{"compound": "Sn(OH)2", "space_group": "Fdd2", "system": "wavelength: 1064", "method": "crystal optics for second-harmonic generation (r²SCAN+rVV10's bands, shifted to HSE06's gap)", "double refraction for 1064 nm light": 0.037, "shortest phase-matching SHG output wavelength [nm]": 667}
{"compound": "Mg4HfAl3B4", "space_group": "P3m1", "method": "r²SCAN", "total density of states (TDOS) at EF [per eV per atom]": 0.284}